Calculated properties

LAK with a full core hole on r²SCAN geometries run on non-crystalline In-Zn oxide of metal composition In:Zn = 2:1, O atom (neighbours Zn at 1.97 Å (which has 4 O), Zn at 1.97 Å (4 O), In at 2.17 Å (6 O), In at 2.30 Å (6 O)), sample 2, generated by quenching, no defect introduced, smeared by 1 eV, energy axis anchored to the peak position measured for ZnO (remark: not checked against measurements; a learned potential made the glass) finished: O K-edge XAS peak cross-section (1st of 3 peaks) = 1.36 Mb, oxygen K-edge photoabsorption cross section at peak 2 of 3 = 0.65 Mb, O K-edge absorption cross section at the 3rd of 3 peaks = 0.41 Mb
r²SCAN+rVV10//rev-vdW-DF2 run on surface reaction HCOOH* → HCO* + OH* on Ir(111) precovered with 1.9 (EtCp)/nm², lateral cell area: 1.61 nm² (remark: the same calculation in rev-vdW-DF2 missed its lab check on clean surfaces' barriers; any barrier to entering the layer is left out) finished: E_TS relative to the gas-phase reactant = -0.59 eV
HISS run on beta-Si3N4 (P63/m), vacancy of N next to interstitial H, on the N site with 3 Si neighbours at a mean 1.74 Å, net spin 0 μB at charge -2 and 1 μB at charge -3 finished: generalised configuration coordinate offset ΔQ between the -2 and -3 charge states = 1.81 amu^½ Å, ΔR_max between charge states -2 and -3 = 0.17 Å
ωB97M-V//ωB97X-D3(BJ) run on the reactant complex of the gas-phase ligand exchange Ga(C2H5)(CH3)2 + Al(CH3)3 → Ga(CH3)3 + Al(C2H5)(CH3)2, singlet (remark: not checked against measurements) finished: 298 K enthalpy referenced to the isolated reactants = -60.7 kJ/mol